Calculated properties

| Crystal | Space group | Theory | Bulk modulus [GPa] |
|---|---|---|---|
| orthorhombic Ga3In2PAs4 | Imm2 | PBEsol | 65 |
| tetragonal In4AuAg | I422 | r2SCAN | 67 |
| orthorhombic Bi2CsF7 | Cmmm | SevenNet-0 (machine-learned potential) | 42 |
| trigonal Ga2Mo3TiC2 | P3m1 | PBEsol | 196 |
| trigonal CuAg3Co2 | P3m1 | EAM (force field) | 130 |
| CoNi3Cu2 | Pmn21 | r2SCAN | 194 |
| monoclinic HfWTe4 | Cm | r2SCAN+rVV10 | 40 |
| monoclinic In8N4P2SbAs | Cm | PET-OMAD-S (machine-learned potential) | 76 |